Simulation summary

- amorphous indium-gallium oxide (2:1 In:Ga), no defects: r²SCAN (remark: such values missed their lab check; a learned potential made the glass) average magnitude of the ⁷¹Ga quadrupole coupling constant C_Q, maximum of 8 quenched samples 19.4 MHz, 1σ spread in mean magnitude of C_Q for ⁷¹Ga between 8 independently quenched samples 1.5 MHz
- Br-substituted bixbyite Y2O3(111) (initially bare, 1.5 O nm⁻² replaced, 2 Br for each), surface area of 1.94 nm² per cell: r²SCAN+rVV10 (remark: from a provisional projection) mean Br-Y ICOHP for added bromine bonded to 3 Y -2.18 eV, ICOBI bond index of the Br–Y bonds, averaged over added Br with Y coordination number 3 0.34
- amorphous In-Zn oxide (In:Zn = 2:1), O atom (bonded to 3 In and 1 Zn; 3.21 Å from the defect) at an O vacancy (charge +2; the missing O was bonded to 3 In and 1 Zn; nearest metals In at 2.3 Å, In at 2.5 Å, In at 2.6 Å, In at 2.8 Å and Zn at 2.9 Å): r²SCAN (remark: not checked against measurements; a learned potential made the glass; includes a lasting rearrangement of the glass; without the cell's charged background, about 0.2 eV higher per unit of positive charge; with the core hole its sign may differ) ΔEB(O 1s, initial state) with respect to the pristine-film O average -0.27 eV, ΔEB(O 1s, initial state) with respect to the same site in the defect-free cell -0.03 eV
- •N≡Ga2Al dangling bond with an added F, near the interface of Si3N4 on polar-face Al0.25Ga0.75N, 1.1 Å inside Al0.25Ga0.75N from interface 2, Si3N4/Al0.25Ga0.75N on the (000-1) N face: TASK (remark: one site in one model; a metastable level in HSE06; a lower structure may be missing; the carrier is trapped on other atoms nearby; the same calculation in HSE06 missed its lab check) (+1/0) charge transition level above the VBM of Al0.25Ga0.75N 0.89 eV
- Ge(100)-(2×1) with the dangling bond of every dimer atom saturated by one H, surface Ge atom (bonded to 3 Ge, and to Al of the adsorbate; 0.1 Å above the adsorbate-free surface's top heavy atom) beside the adsorbed product of the step Ge-H* + AlMe3 → Ge-AlMe2* + CH4, 0.78 nm⁻² coverage: r²SCAN on r²SCAN+rVV10 geometries (remark: the product may have lower forms) Bader effective charge of germanium in the ground state -0.56 e, Bader charge on Ge in the core-hole state, including the charge of the hole -0.78 e
- Mo_Ge-doped rutile-type GeO2 (P42/mnm) at 4.17% Ge-site occupancy (1.5×10^21 cm^-3), periodic neutral impurities, r2SCAN lattice of the undoped host, spin-orbit coupling neglected: HSE06 on r²SCAN geometries (remark: not checked against measurements) second-lowest minority-spin Mo d conduction-band level, mean energy above the VBM 5.42 eV, lower band edge of the second-lowest Mo d minority-spin level in the CB above the VB edge 5.35 eV, top of the second-lowest minority-spin d level of Mo in the conduction band relative to EV 5.50 eV, filling of the second-lowest minority-spin Mo d level in the conduction band 0.0 %, molybdenum fraction of the second-lowest minority-spin Mo d-derived level in the conduction band 71 %
- alpha-Al2O3 [R-3c], interstitial W, charge +2, spin 1, about S6 symmetry, nucleus: O with 4 Al at 1.89 to 2.17 Å and 1 W at 2.08 Å, 2.08 Å from the atom with the most spin, mean of 6 alike: PBEsol on HSE06 geometries isotropic hyperfine parameter a for ¹⁷O 1.04 MHz, ¹⁷O dipolar hyperfine coupling T (A∥ = a_iso + 2T) 2.63 MHz, e²qQ/h for ¹⁷O 1.37 MHz, integrated spin magnetization in the atom's Voronoi volume 0.086 electrons
- reaction H2* + I* → HI* + H* on Al-terminated Al3Ti(110) precovered with 6.4 I per nm², in-plane cell area 1.4 nm²: optB88-vdW//rev-vdW-DF2 (remark: the same calculation in rev-vdW-DF2 missed its lab check on clean surfaces' barriers; the layer has a lower arrangement that the search missed; the surface itself rearranges; the clean surface was searched harder than the layer; a reactant or product has no intact minimum) transition-state energy relative to that on the clean surface, both referenced to the gas phase 0.31 eV
- Ta atom occupying an Ni site in amorphous Ni50Ta50, mean of the per-site values: r²SCAN (remark: not checked against measurements; a learned potential made the glass; some hops end in hardly any well; only 1 site gave a value; sites were chosen for an easy hop of the host's atom) hopping barrier to a neighbouring vacant Ni site 2.93 eV
- Ir(111), with a quarter layer of O in fcc hollows (2×2), band of the wag of CH2 bonded to C and Ir (one mode per cell) at the reacting site after the step Ru(EtCp)2 → C14H17Ru* + H* (Ru(EtCp)2 dissociates at a C-H bond of an ethyl's CH3), 1.0 nm² cell: PBEsol (remark: not checked against measurements; the product may have lower forms) IR intensity per cell with the field normal to the surface 0.0 km/mol
- gas-phase dissociative ionization e⁻ + Al(CH2SiMe3)Cl2 → Al(CH2SiMe3)Cl + Cl⁺ + 2 e⁻: CCSD(T)//ωB97X-D3(BJ) (remark: not checked against measurements) thermodynamic threshold energy at 0 K 18.00 eV
- Nb [Im-3m, cubic], lithium on a niobium site at a coherent twin boundary (CTB) on (112), after a lateral shift from the ideal structure: r²SCAN (remark: not checked against measurements; the reference site may not be converged) segregation energy at the site closest to the fault plane (negative = bound) -0.138 eV